{"compound": "KAgPO4", "space_group": "Pna2_1, orthorhombic", "method": "DFT (r2SCAN)", "shortest P–O distance [Å]": 1.51, "shortest Ag–O distance [Å]": 2.12, "shortest K–O distance [Å]": 2.65}
{"compound": "BaAuGeTe3", "space_group": "P2_1/m, monoclinic", "method": "r2SCAN+rVV10", "shortest Au–Te distance [Å]": 2.75, "shortest Ge–Te distance [Å]": 2.78, "shortest Ba–Te distance [Å]": 3.49}
{"compound": "La3GdO4Cl4", "space_group": "Pmm2", "method": "DFT (r2SCAN)", "mean Gd spin magnetic moment including the spin polarization it induces [Bohr magnetons]": 7}
{"compound": "Ag2P3", "space_group": "C2/m, monoclinic", "method": "DFT (r2SCAN)", "r²SCAN energy gap without spin-orbit interaction [eV]": 0.61}
{"compound": "La5PdBi2", "space_group": "Pnma, orthorhombic", "method": "r2SCAN+rVV10", "average Bader volume per La atom [Å3]": 27.7, "average Bader volume per Pd atom [Å3]": 33.9, "average Bader volume per Bi atom [Å3]": 42.9}
{"compound": "Rb4MnS4", "space_group": "P4_2/nmc, tetragonal", "method": "r2SCAN+rVV10", "Mn local moment [Bohr magnetons]": 2.75, "S local moment [Bohr magnetons]": -0.03}
{"compound": "PaRuPt2", "space_group": "P4/mmm, tetragonal", "method": "DFT (r2SCAN)", "N(EF) including spin-orbit coupling [per eV per atom]": 0.83}
{"compound": "MgGa3Al", "space_group": "Cmce", "method": "DFT (r2SCAN)", "average Bader volume per Mg atom [Å3]": 6.7, "average Bader volume per Ga atom [Å3]": 23.0, "average Bader volume per Al atom [Å3]": 15.7}
{"compound": "TlMn2InBr8", "space_group": "C2/m", "method": "r2SCAN+U+rVV10", "formation energy from the elements [eV atom⁻¹]": -1.0}
{"compound": "Mg8RuAg2", "space_group": "Immm", "method": "DFT (r2SCAN)", "Ru 4d PDOS per atom integrated over occupied states": 8.2, "mean energy of the filled ruthenium 4d states measured from the Fermi level [eV]": -1.47, "Ag 4d PDOS per atom integrated over occupied states": 9.9, "mean energy of the filled silver 4d states measured from the Fermi level [eV]": -5.47}
{"compound": "AST zeolite silicon dioxide", "space_group": "Fm-3m, cubic", "method": "DFT (r2SCAN)", "shortest Si–O distance [Å]": 1.59}
{"compound": "Co2SbBr8", "space_group": "C2/m, monoclinic", "method": "r2SCAN+U+rVV10", "formation energy from the elements [eV atom⁻¹]": -0.5}
{"compound": "Zr4RuRh3", "space_group": "P4/mmm", "method": "DFT (r2SCAN)", "remark": "metallic, and in good metals electrons carry most of the heat", "ratio of bulk modulus to shear modulus": 5.15, "longitudinal sound velocity vL [km/s]": 4.96, "transverse speed of sound [km/s]": 1.95, "Debye-averaged speed of sound [km/s]": 2.21, "Debye temperature θD [K]": 253, "minimum lattice thermal conductivity [W m⁻¹ K⁻¹]": 0.73}
{"compound": "Mg5Al(OH)13·4H2O", "space_group": "P1", "method": "r2SCAN+rVV10", "me* along a [m_0]": 0.71, "effective mass of electrons (2° from the normal to the a–c plane) [m_0]": 0.85, "electron effective mass perpendicular to the ab plane [m_0]": 3.5}
{"compound": "InIrBr6", "space_group": "C2", "method": "r2SCAN+rVV10", "In 5s PDOS per atom integrated over occupied states": 1.0, "centre of gravity of the occupied In 5s states with respect to the top of the valence band [eV]": -6.28, "In 5p PDOS per atom integrated over occupied states": 1.5, "Ir 5d PDOS per atom integrated over occupied states": 7.6, "centre of gravity of the occupied Ir 5d states with respect to the top of the valence band [eV]": -2.23, "Br 4p PDOS per atom integrated over occupied states": 5.2}
{"compound": "SrLuCuTeSe2", "space_group": "Cmcm, orthorhombic", "method": "r2SCAN+rVV10", "avg. Bader charge (Sr) [e]": 1.51, "avg. Bader charge (Lu) [e]": 1.88, "avg. Bader charge (Cu) [e]": 0.19, "avg. Bader charge (Te) [e]": -1.08, "avg. Bader charge (Se) [e]": -1.25}
{"compound": "CeGdPd2P2", "space_group": "P-3m1, trigonal", "method": "DFT (r2SCAN)", "formation energy from the elements [eV atom⁻¹]": -1.4}
{"compound": "RuRh5Pt2", "space_group": "I4/mmm, tetragonal", "method": "DFT (r2SCAN)", "Vzz at the Ru nucleus [×10²¹ V/m²]": -1.24, "ruthenium electric field gradient (EFG) asymmetry parameter": 0.00, "Ru quadrupolar coupling magnitude [MHz]": 13.8, "highest ν_NQR(Ru) [MHz]": 4.14}
{"compound": "MgTaCo4", "space_group": "F-43m, cubic", "method": "DFT (r2SCAN)", "atomic volume [A^3/atom]": 13}
{"compound": "YPdPt", "space_group": "Cmcm, orthorhombic", "method": "DFT (r2SCAN)", "theoretical band-gap energy [eV]": 0.0}
{"compound": "Li3NiAl2O6", "space_group": "P-1, triclinic", "method": "r2SCAN+U", "net magnetization [μ_B/atom]": 0.0}
{"compound": "silver(I) fluoride", "space_group": "P-6m2, hexagonal", "method": "DFT (r2SCAN)", "avg. Bader charge (Ag) [e]": 0.73, "avg. Bader charge (F) [e]": -0.73}
{"compound": "CsNaFe9(PO4)6F2", "space_group": "P-1, triclinic", "method": "hybrid DFT (HSE06)", "size of the largest magnetic moment inside any iron atomic sphere [Bohr magnetons]": 3.47}
{"compound": "C8H6N3NaO2", "space_group": "C2/c", "method": "r2SCAN+rVV10", "atomic volume [A^3/atom]": 10}
{"compound": "Tl2MnZr2S6", "space_group": "C2/m, monoclinic", "method": "r2SCAN+rVV10", "Vzz at the Tl nucleus [×10²¹ V/m²]": -9.65, "thallium electric field gradient (EFG) asymmetry parameter": 0.17, "Vzz at the Mn nucleus [×10²¹ V/m²]": -0.88, "manganese electric field gradient (EFG) asymmetry parameter": 0.67, "Mn quadrupolar coupling magnitude [MHz]": 7.01, "highest ν_NQR(Mn) [MHz]": 1.96}
{"compound": "Y2Pt4ZnAl3", "space_group": "P-4m2, tetragonal", "method": "DFT (r2SCAN)", "atomic volume [A^3/atom]": 18}
{"compound": "Ru2Rh", "space_group": "Cmcm, orthorhombic", "method": "DFT (r2SCAN)", "R at λ = 450 nm [%]": 73, "R at λ = 550 nm [%]": 73, "R at λ = 633 nm [%]": 71, "R at λ = 650 nm [%]": 71}
{"compound": "Au2In", "space_group": "I4/mmm, tetragonal", "method": "DFT (r2SCAN)", "atomic volume [A^3/atom]": 19}
{"compound": "Sc3MgAg4", "space_group": "P4/mmm, tetragonal", "method": "DFT (r2SCAN)", "N_3d(EF) of Sc in states/(eV·Sc atom)": 1.03, "N_4d(EF) of Ag in states/(eV·Ag atom)": 0.065}
{"compound": "Sr3Ag4Sb4", "space_group": "Immm, orthorhombic", "method": "r2SCAN+rVV10", "N_4d(EF) of Sr in states/(eV·Sr atom)": 0.12, "N_4d(EF) of Ag in states/(eV·Ag atom)": 0.038, "N_5s(EF) of Sb in states/(eV·Sb atom)": 0.013, "N_5p(EF) of Sb in states/(eV·Sb atom)": 0.25}
{"compound": "Li2CrCl4", "space_group": "C2/c, monoclinic", "method": "r2SCAN+U shifted to the HSE06 gap", "optical absorption edge at 1 μm⁻¹ (direct transitions only) [eV]": 3.43, "theoretical energy difference ΔE (absorption onset minus band gap) [eV]": 0.08, "optical absorption edge at 10 μm⁻¹ (direct transitions only) [eV]": 6.13, "589 nm absorption coefficient due to k-conserving transitions [per μm]": 0.00, "ideal solar cell efficiency η (thickness L = 0.5 μm, direct absorption) [%]": 1.2}
{"compound": "Tutton salt Cs2Co(SO4)2·6H2O", "method": "r2SCAN+U", "elastic stiffness C44 [GPa]": 8.7, "elastic stiffness C55 [GPa]": 13.8, "elastic stiffness C66 [GPa]": 5.5, "elastic stiffness C15 [GPa]": -5.7, "elastic stiffness C25 [GPa]": 0.6, "elastic stiffness C35 [GPa]": -3.3}